CaHf4N5 (R-3m); DFT-r2SCAN; density 11.31 g/cm^3; energy relative to competing phases 12 meV per atom; cohesive energy (E_coh) 7.01 eV per atom; density of states at the Fermi level 0.22 per eV per atom